First-principles data

When the Mn-Pt-Cu compound Mn2Pt3Cu3 in #47 is calculated with r2SCAN, the magnetic moment is 0.0 μB per atom. When the V-Ga compound V7Ga in #139 is calculated with r2SCAN, the magnetic moment is 0.0 μB per atom. When Np2O5 in C2/c is calculated with r2SCAN, the magnetic moment is 0.0 μB per atom. We ran r2SCAN+U on CaNpO2(SeO3)2 in P-1 and found that its magnetic moment is 0.0 μB per atom.